Simulation summary

| formula | system | theory | result |
|---|---|---|---|
| layered hexagonal (held flat) AlN with Li on 2.08% of the cation sites and Ti on 4.17% of the cation sites | stress-free, one quasi-random Al45Ti2LiN48 cell | r2SCAN+rVV10 | unit-cell volume per cation site 19.53 Å3; axial ratio c/a 1.256 |
| Pca2₁ ZrO2 with 6.25% Ba on cation sites, compensated by vacancies on 3.12% of O sites | film orientation (001), +2% biaxial strain, single quasi-random Zr30Ba2O62 supercell, lowest unconstrained path located for switching 32 formula units | r2SCAN+rVV10 | V/N_cation at the transition state 35.40 Å3; calculated band gap E_g (at the transition state) 4.09 eV |
| antipolar orthorhombic (Pbca) HfO2 with Sc on 3.12% of the cation sites and V on 3.12% of the cation sites | stress-free, one quasi-random Hf30ScVO64 cell | r2SCAN+rVV10 | unit-cell volume per cation site 32.66 Å3 |
| Ca/Nb-codoped ZrO2 in the antipolar Pbca phase, 6.25 cation% Ca and 12.5 cation% Nb | cell and ions relaxed to zero stress, single Zr26Nb4Ca2O64 SQS cell | r2SCAN+rVV10 | unit-cell volume per cation site 33.58 Å3 |
| polar orthorhombic (Pca21) HfO2 with Sc on 6.25% of the cation sites and H on 3.12% of the anion sites | stress-free, one quasi-random Hf30Sc2O62H2 cell, lowest unconstrained path found for polarization reversal in 32 formula units | r2SCAN+rVV10 | V/N_cation at the transition state 32.76 Å3; calculated band gap E_g (at the transition state) 4.69 eV |
| rock salt AlN with Li on 8.33% of the cation sites and Si on 16.7% of the cation sites | stress-free, one quasi-random Al36Si8Li4N48 cell | r2SCAN+rVV10 | unit-cell volume per cation site 16.17 Å3 |
| polar orthorhombic (Pca21) ZrO2 with La on 6.25% of the cation sites and Nb on 6.25% of the cation sites | clamped to the polar phase's (001) plane at 0% biaxial strain, in its own lowest orientation, one quasi-random Zr28La2Nb2O64 cell | r2SCAN+rVV10 | unit-cell volume per cation site 34.52 Å3; σ_∥ (mean in-plane stress, tensile positive) 0.0 GPa |
| polar orthorhombic (Pca21) ZrO2 with Be on 3.12% of the cation sites and compensating vacancies on 1.56% of the O sites | clamped to the polar phase's (111) plane at +2% biaxial strain, in its own lowest orientation, one quasi-random Zr31BeO63 cell | r2SCAN+rVV10 | unit-cell volume per cation site 34.64 Å3; σ_∥ (mean in-plane stress, tensile positive) 4.6 GPa |